First-principles data

| Formula | System | Method | Remark | Result |
|---|---|---|---|---|
| a-In–Ga–Zn–O with cation ratio In:Ga:Zn = 4:1:1 | metal with the most spin at an O vacancy holding one H (charge 0; with one electron trapped on metals) | HSE06 on r2SCAN geometries | not checked against measurements; a learned potential made the glass; this method's Ga and In couplings were 30 to 70% too small in two measured radicals; the isotropic part lacks core polarization; such forms are almost never the stable ones; most sites may ionize in a larger cell; some sites aren't minima in HSE06; some sites ionize in HSE06; some sites have a separate and much higher structure than the next lower charge's | average Fermi contact coupling A_iso of ⁶⁹Ga over the 5 sites where that is Ga 1412 MHz; lowest ⁶⁹Ga Fermi-contact hyperfine coupling across 5 sites where that is Ga 1002 MHz; highest isotropic ⁶⁹Ga hyperfine coupling constant among 5 sites where that is Ga 2098 MHz; spread (1σ) of the ⁶⁹Ga Fermi contact coupling constant over 5 sites where that is Ga 508 MHz |
| amorphous Ga-Zn-O with Ga:Zn = 2:1 | Ga atom (neighbours O at 1.80, 1.88 and 1.99 Å; H at 1.79 Å; nearest metal Zn at 2.70 Å; 1.7 Å from the defect) at an O vacancy holding one H (charge 0; as H on metal; the missing O was bonded to 3 Ga; nearest metals Ga at 1.7 Å, Ga at 2.0 Å, Ga at 2.0 Å, Zn at 3.5 Å and Ga at 3.5 Å) | r²SCAN | not checked against measurements; a learned potential made the glass; this method's Ga and In couplings were 30 to 70% too small in two measured radicals; the isotropic part lacks core polarization; this form is never the stable one in HSE06 | A_iso(⁶⁹Ga) 540 MHz; ⁶⁹Ga hyperfine tensor eigenvalue closest to zero 511 MHz; ⁶⁹Ga hyperfine principal value (intermediate in magnitude) 515 MHz; principal ⁶⁹Ga hyperfine coupling constant of largest magnitude 593 MHz |
| amorphous Ga-Zn oxide (Ga:Zn = 1:1) | Ga atom (neighbours O at 1.82, 1.82, 1.85 and 1.88 Å; nearest metal Zn at 2.88 Å; 4.63 Å from the defect) at an O vacancy holding one H (charge 0; as H on metal; the missing O was bonded to 1 Ga and 2 Zn; nearest metals Ga at 1.7 Å, Zn at 2.0 Å, Zn at 2.1 Å, Ga at 2.9 Å and Zn at 3.3 Å) | LAK on r2SCAN geometries | not checked against measurements; a learned potential made the glass; it may ionize in a larger cell; the isotropic part lacks core polarization; this form is never the stable one in HSE06 | A_iso(⁶⁹Ga) 99.0 MHz; ⁶⁹Ga hyperfine tensor eigenvalue closest to zero 96.0 MHz; ⁶⁹Ga hyperfine principal value (intermediate in magnitude) 96.0 MHz; principal ⁶⁹Ga hyperfine coupling constant of largest magnitude 106 MHz |
| am-Ga2O3 | Ga atom (neighbours O at 1.82, 1.83, 1.87 and 1.88 Å; nearest metal Ga at 2.99 Å; 4.13 Å from the defect) at an O vacancy with one H 3.0 Å away (charge 0; as H on metal; the missing O was bonded to 3 Ga; the metals nearest to the vacant site are Ga at 1.2 Å, Ga at 1.8 Å, Ga at 2.5 Å, Ga at 3.1 Å and Ga at 3.2 Å) | LAK on r2SCAN geometries | not checked against measurements; a learned potential made the glass; the isotropic part lacks core polarization; this form is never the stable one in HSE06 | A_iso(⁶⁹Ga) 36.2 MHz; ⁶⁹Ga hyperfine tensor eigenvalue closest to zero 34.2 MHz; ⁶⁹Ga hyperfine principal value (intermediate in magnitude) 35.0 MHz; principal ⁶⁹Ga hyperfine coupling constant of largest magnitude 39.5 MHz |
| amorphous In-Ga-Zn oxide (In:Ga:Zn = 2:3:1) | Ga atom (neighbours O at 1.82, 1.84, 1.88 and 2.00 Å; nearest metal Ga at 3.01 Å; 4.82 Å from the defect) at an O vacancy (charge +1; the missing O was bonded to 1 In and 2 Ga; nearest metals Ga at 1.8 Å, In at 2.0 Å, Ga at 2.2 Å, Zn at 3.0 Å and In at 3.2 Å) | HSE06 on r2SCAN geometries | not checked against measurements; a learned potential made the glass; this method's Ga and In couplings were 30 to 70% too small in two measured radicals; the isotropic part lacks core polarization; this form is never the stable one in HSE06 | A_iso(⁶⁹Ga) 48.4 MHz; ⁶⁹Ga hyperfine tensor eigenvalue closest to zero 46.0 MHz; ⁶⁹Ga hyperfine principal value (intermediate in magnitude) 46.2 MHz; principal ⁶⁹Ga hyperfine coupling constant of largest magnitude 52.9 MHz |
| amorphous Ga-Zn-O with Ga:Zn = 1:2 | Ga atom (neighbours O at 1.88, 1.91, 1.91, 1.98 and 2.01 Å; nearest metal Zn at 2.83 Å; 4.62 Å from the defect) at an O vacancy (charge +1; the missing O was bonded to 3 Ga and 1 Zn; nearest metals Ga at 1.7 Å, Ga at 1.9 Å, Ga at 2.3 Å, Zn at 2.4 Å and Ga at 3.1 Å) | r²SCAN | not checked against measurements; a learned potential made the glass; this method's Ga and In couplings were 30 to 70% too small in two measured radicals; the isotropic part lacks core polarization; this form is never the stable one in HSE06 | A_iso(⁶⁹Ga) 41.4 MHz; ⁶⁹Ga hyperfine tensor eigenvalue closest to zero 37.9 MHz; ⁶⁹Ga hyperfine principal value (intermediate in magnitude) 39.0 MHz; principal ⁶⁹Ga hyperfine coupling constant of largest magnitude 47.1 MHz |
| amorphous In-Ga oxide (In:Ga = 1:5) | Ga atom (neighbours O at 1.82, 1.86, 1.87 and 1.94 Å; nearest metal Ga at 2.99 Å; 4.05 Å from the defect) at an O vacancy holding one H (charge 0; as H on metal; the missing O was bonded to 3 Ga; nearest metals Ga at 2.1 Å, Ga at 2.3 Å, Ga at 2.5 Å, Ga at 3.2 Å and In at 3.4 Å) | LAK on r2SCAN geometries | not checked against measurements; a learned potential made the glass; the isotropic part lacks core polarization; this form is never the stable one in HSE06 | A_iso(⁶⁹Ga) 215 MHz; ⁶⁹Ga hyperfine tensor eigenvalue closest to zero 196 MHz; ⁶⁹Ga hyperfine principal value (intermediate in magnitude) 198 MHz; principal ⁶⁹Ga hyperfine coupling constant of largest magnitude 251 MHz |
| amorphous Ga-Zn oxide (Ga:Zn = 1:5) | Ga atom (neighbours O at 1.83, 1.85 and 1.86 Å; nearest metal Zn at 2.70 Å; 1.56 Å from the defect) with the most spin in its sphere at an O vacancy with one H 3.4 Å away (charge 0; as H on metal; the missing O was bonded to 1 Ga and 3 Zn; the metals nearest to the vacant site are Ga at 1.6 Å, Zn at 1.9 Å, Zn at 2.4 Å, Zn at 2.5 Å and Zn at 3.3 Å) | r²SCAN | not checked against measurements; a learned potential made the glass; the structure isn't a minimum in HSE06; this method's Ga and In couplings were 30 to 70% too small in two measured radicals; the isotropic part lacks core polarization; this form is never the stable one in HSE06 | A_iso(⁶⁹Ga) 1217 MHz; ⁶⁹Ga hyperfine tensor eigenvalue closest to zero 1145 MHz; ⁶⁹Ga hyperfine principal value (intermediate in magnitude) 1149 MHz; principal ⁶⁹Ga hyperfine coupling constant of largest magnitude 1358 MHz |